compound	space group	system	functional	remark	result
Li2Fe3TeO8	P63mc	-	r2SCAN	doubtful: the cell isn't fully relaxed	magnetic moment 1.00 μB per atom
ordered PbZr₀.₅Ti₀.₅O₃	No. 99	-	PBE	-	formation energy -2.40 eV per atom
ZrSe2	-	sheet	r2SCAN	-	mean distance to the nearest neighbour 2.698 Å; height between the outermost atoms 3.120 Å; lattice constant a 3.812 Å; mean distance from the Zr site to its 6 nearest neighbours 2.698 Å
BaCaO₄Ti	No. 107	+1.6% equibiaxial strain in (100)	PBE	-	calculated band gap 1.86 eV
ordered InSe₀.₇₅S₀.₂₅	-	2D sheet, +1.6% in-plane biaxial strain	SCAN	-	hole mass (harmonic mean over directions) 4.141 m_e
Si₄Ti₃W	No. 25	-	PET-MAD-S 1.6 (machine-learned potential)	-	shear modulus (Hill average) 61.22 GPa; Young's modulus (Hill average) 161.4 GPa; Poisson's ratio (Hill average) 0.318; longitudinal speed of sound in a polycrystal 6.061 km/s; transverse speed of sound in a polycrystal 3.130 km/s; elastic Debye temperature 426.8 K
AsPb₂SbTe₅	No. 156	-	PBE	doubtful: it includes the strain energy of another functional's geometry	formation energy -0.19 eV per atom
N₄OSTi₄	No. 8	+1.12% [001]/[010] shear strain	PBEsol	-	mean distance to the nearest neighbour 1.907 Å; shortest distance from Ti to its first shell of neighbours 1.815 Å; longest distance from Ti to its first shell of neighbours 1.916 Å
FeTeSe	Pmn21	+1% biaxial strain in the (001) plane	PBE	-	lattice constant a 3.796 Å; lattice constant b 5.072 Å; lattice constant c 6.009 Å; density 7.532 g/cm³; mean distance to the nearest neighbour 2.455 Å; shortest distance from Se to its first shell of neighbours 2.426 Å
ordered W₀.₅Mo₀.₅O₃	No. 99	-	MS2	-	calculated band gap 0.33 eV
CuFeMg₁₄O₁₆	No. 123	-	LDA	-	magnetic moment 0.14 μB per atom
ordered InSe₀.₆₂₅S₀.₃₇₅	No. 156	-	PBEsol+D3	doubtful: it includes the strain energy of another functional's geometry	formation energy -0.53 eV per atom